Simulation summary

Compound & System & Method & Remark & Result \\
\hline
clean p(2×2)-reconstructed Si(100) surface with asymmetric dimers & Si3H8 adsorbed, 1.18 nm² cell & r2SCAN+rVV10 & - & nearest-neighbor distance from the molecule's H to surface Si 1.78 Å; percentage elongation of the most stretched Si-H bond of the adsorbate 5 % \\
a-SiO2 (4.1 OH/nm²) & tetrakis(dimethylamido)titanium adsorbed on a full inhibitor layer of acetic acid (bound by AcOH + OH* → C2H3O2* + H2O; 3.4 per nm²), less one molecule per cell,, 1.45 nm² cell & r2SCAN+rVV10 & one patch of a glass that a learned potential made; the slab has a lower form & nearest-neighbor distance from the molecule's H to surface Si 3.03 Å; elevation of the precursor's Ti above the highest non-hydrogen atom of the undisturbed layer 0.5 Å; Bader charge of the adsorbate 0.03 e \\